Computed values

Formula & Space group & System & Method & Specific surface energy [J/m²] \\
\hline
sodium tetraselenophosphate (Na$_3$PSe$_4$) & P-42$_1$c & (100) face, thickness t = 18.4 Å & GGA-PBE & 0.21 \\
HfMo$_2$Si$_6$(001) slab & C222 & thickness t = 6.5 Å & PET-OMAD-S (machine-learned potential) & 2.06 \\